Calculated properties

Q: What does PBE+D3(BJ) give for Te_S in a sheet of B6C3SeS2 (1 in every 6 substituted) (remark: doubtful)?
A: The ionization energy is 4.4 eV.